First-principles data

Compound & Space group & Case & Functional & Remark & Result & measured \\
\hline
orthorhombic calcium orthostannate (Ca₂SnO₄) & Pbam & Mg_Sn, site fraction 1/4 & r2SCAN meta-GGA & - & calculated maximum bandgap in the neighbourhood of the Fermi energy 3.303 eV; calculated HOMO-LUMO energy gap ΔEHL 0.000 eV & undoped Ca2SnO4 (Pbam): band gap 5.05 eV \\
monoclinic Rb₂OsF₂Cl₄ & C2/m & Fᵢ (q = 0), supercell size: 36 atoms & HLE16 & - & calculated maximum bandgap in the neighbourhood of the Fermi energy 0.364 eV; calculated HOMO-LUMO energy gap ΔEHL 0.000 eV & - \\
ordered HfS₀.₅Se₁.₅ & - & Te_Se (site 1 of 3) in a sheet, site fraction 1/18 & HISS & - & calculated maximum bandgap in the neighbourhood of the Fermi energy 1.658 eV; calculated HOMO-LUMO energy gap ΔEHL 1.658 eV & - \\
tetragonal SrPdAuAs₂ & P4/nmm & (100) surface, slab thickness = 4.5 Å & r2SCAN+rVV10 & doubtful & DOS within ~0.2 eV of EF 0.350 states/eV per atom & - \\
trigonal In₄Ga₃BSb₈ & P3m1 & - & MS-B86bl & - & cell volume per atom 31 Å³/atom & - \\
tetragonal TiNi₂Si₂ & I4/mmm & Ti_Si (q = 0), 25 atoms per supercell, pure elements as reference & r2SCAN+rVV10 & doubtful: it includes the strain energy of another functional's geometry & E_form 2.3 eV & - \\
MoP & P3m1 & Sb substituting for Mo, 1 in 18 & r2SCAN+SOC & doubtful: it includes the strain energy of another functional's geometry & substitution energy 5.6 eV & - \\
monoclinic Nb₄Pd₇Pt₅ & Cm & - & r2SCAN meta-GGA & - & DOS within ~0.4 eV of EF 0.509 states/eV per atom; NbPt₃–NbPd₃ mixing energy (Pmmn endmembers as reference) -36.24 meV atom⁻¹ & - \\
monoclinic Cu₂HgSnSeTe₃ & Cm & As_Se, site fraction 1/4 & DFT (PBEsol) & - & substitution energy 0.7 eV & - \\
trigonal Sc₂In₃Ga₃N₈ & P3m1 & Va_In (q = 0) (site 3 of 3), supercell size: 48 atoms & r2SCAN meta-GGA & - & M_tot per cell 3 μ_B; largest atomic spin magnetic moment 0.703 μ_B & - \\
triclinic Rb₂Al₂SeS₃ & P1 & - & HSE06 hybrid DFT & - & onset of the high-absorption region (α ≥ 10/μm) 5.265 eV; optical reflectance for 589 nm light 9.939 %; 589 nm refractive index 1.921; extinction coefficient at 589 nm 0.000; 193 nm refractive index 2.679; extinction coefficient at 193 nm 0.852 & - \\
tetragonal Mg₂IrSi₂ & P4/mbm & - & r2SCAN+SOC & - & enthalpy of formation -0.5 eV atom⁻¹ & - \\